Cs2Mg3NpF12 [R-3m] by r²SCAN -> sizes of spin moments (with spin-orbit coupling, Np) 2.46 μB
NbMn4Pt [F-43m] by r²SCAN -> sizes of spin moments (with spin-orbit coupling, Mn) 2.92 μB, sizes of spin moments (with spin-orbit coupling, Pt) 0.16 μB
Cs2Li2NpTe4 [C2/m] by r2SCAN+rVV10 -> sizes of spin moments (with spin-orbit coupling, Np) 3.12 μB
CoRh3Pt2 [C2/m] by r²SCAN -> sizes of spin moments (with spin-orbit coupling, Co) 2.28 μB, sizes of spin moments (with spin-orbit coupling, Pt) 0.20 μB
Tl2VI4Cl2 [C2/m] by r2SCAN+U+rVV10 -> sizes of spin moments (with spin-orbit coupling, V) 1.06 μB, net spin moment (with spin-orbit coupling) 1.02 μB per formula unit
CrMnIrSi [F-43m] by r²SCAN -> sizes of spin moments (with spin-orbit coupling, Cr) 1.81 μB, sizes of spin moments (with spin-orbit coupling, Mn) 3.48 μB, sizes of spin moments (with spin-orbit coupling, Ir) 0.26 μB, net spin moment (with spin-orbit coupling) 1.98 μB per formula unit
FePt4 [I4/m] by r²SCAN -> sizes of spin moments (with spin-orbit coupling, Fe) 3.45 μB, sizes of spin moments (with spin-orbit coupling, Pt) 0.31 μB, net spin moment (with spin-orbit coupling) 4.53 μB per formula unit
K3Mn2I2Cl5 [I4/mmm] by r2SCAN+U+rVV10 -> sizes of spin moments (with spin-orbit coupling, Mn) 4.45 μB